Calculated properties

[DFT (r2SCAN)] Mg2Ir6B (Fm-3m): real part of the relative permittivity at 633 nm = -8.2, absorptive part ε2 of the complex permittivity for 633 nm light = 25